DFT results

ScGaAlN3 (P3m1), (11-20) surface, 8.1 Å film; GGA-PBE; conduction band minimum below the vacuum level: 2.69 eV
NbVN2 (P3m1), (11-20) surface, 6.1 Å film; GGA-PBEsol; conduction band minimum below the vacuum level: 4.21 eV